DFT results

rhombohedral Sb1 Sc1 Se2 Te1 in R3m, rhombohedral, nanosheet, 1L nanosheet; DFT (LDA); ΔE$_f$: -0.79 eV atom⁻¹
orthorhombic Co1 Mn1 P1 in Pnma, orthorhombic; MACE-MPA-0 (machine-learned potential); ΔE$_f$: -0.67 eV atom⁻¹
wurtzite AlN in P63mc; PW91 (remark: doubtful: it includes the strain energy of another functional's geometry); ΔE$_f$: -1.46 eV atom⁻¹; vs experiment: formation enthalpy -76.5 kcal/mol (298 K)
baddeleyite (ZrO$_2$); DFT (PBE); ΔE$_f$: -3.46 eV atom⁻¹; vs experiment: formation enthalpy -3.803 eV/atom (baddeleyite, 298.15 K)
cubic Eu1 O1 in Fm-3m, cubic; DFT (PBEsol); ΔE$_f$: -2.94 eV atom⁻¹; vs experiment: formation enthalpy -592 kJ/mol, or -3.068 eV/atom (298 K)
Ge2Sb2S5 in Cm; MACE-MPA-0 (machine-learned potential); ΔE$_f$: -0.20 eV atom⁻¹
rhombohedral Cd2 Ge1 O6 Si1 in R-3, rhombohedral; MACE-MPA-0 (machine-learned potential); ΔE$_f$: -1.73 eV atom⁻¹
rhombohedral Al1 Ga1 In2 S6 in R3, rhombohedral; PET-OMat-S (machine-learned potential); ΔE$_f$: -0.63 eV atom⁻¹
monoclinic Hf2 S8 Sn1 Ti1 in P2/m, monoclinic; PBE+D3(BJ); ΔE$_f$: -1.29 eV atom⁻¹
monoclinic Se4 Sn1 Ti1 in C2/m, monoclinic; PBE+D3(BJ); ΔE$_f$: -0.68 eV atom⁻¹
monoclinic Mo1 Re1 S3 Se1 in Pm, monoclinic; PBE+D3(BJ); ΔE$_f$: -0.63 eV atom⁻¹
orthorhombic Cd2 Ge1 O8 Sn1 Zn2 in Pmm2, orthorhombic; DFT (PBEsol); ΔE$_f$: -1.47 eV atom⁻¹
trigonal Be1 O2 Zn1 in P3m1, trigonal; DFT (PBE); ΔE$_f$: -1.92 eV atom⁻¹
monoclinic Se4 Sn1 V1 in P2/m, monoclinic; PBE+D3(BJ); ΔE$_f$: -0.45 eV atom⁻¹
Sc3BiO4Se2 in Amm2; MACE-MPA-0 (machine-learned potential); ΔE$_f$: -2.48 eV atom⁻¹
monoclinic Br2 Pt1 Sb2 Zr1 in Pm, monoclinic, nanosheet, 1L nanosheet; r2SCAN+rVV10 (remark: doubtful: it includes the strain energy of another functional's geometry); ΔE$_f$: -0.68 eV atom⁻¹
orthorhombic ordered W$_{0.5}$Mo$_{0.5}$Te$_2$ in Pmn2$_1$, orthorhombic; DFT (LDA) (remark: doubtful: it includes the strain energy of another functional's geometry); ΔE$_f$: -0.12 eV atom⁻¹
rhombohedral Bi2 Fe1 Mn1 O6 in R3, rhombohedral; DFT (PBEsol); ΔE$_f$: -1.40 eV atom⁻¹
trigonal Pb3 S2 Se1 in P-3m1, trigonal; DFT (PBE); ΔE$_f$: -0.55 eV atom⁻¹
monoclinic Bi1 Sb3 Se3 Te3 in Cm, monoclinic; PET-MAD-S 1.6+D3(BJ) (machine-learned potential); ΔE$_f$: -0.23 eV atom⁻¹
VW2Si6 in Immm; DFT (PBE) (remark: doubtful: it includes the strain energy of another functional's geometry); ΔE$_f$: -0.38 eV atom⁻¹
monoclinic Mo1 Re3 S4 Sb2 in Pm, monoclinic; MACE-MPA-0 (machine-learned potential); ΔE$_f$: -0.26 eV atom⁻¹
zinc-blende AlP in F-43m; PET-MAD-S 1.6 (machine-learned potential); ΔE$_f$: -0.74 eV atom⁻¹; vs experiment: formation enthalpy -166.6 kJ/mol (sphalerite)
trigonal Al3 Cu1 Pt1 in P3m1, trigonal; PET-MAD-S 1.6 (machine-learned potential); ΔE$_f$: -0.67 eV atom⁻¹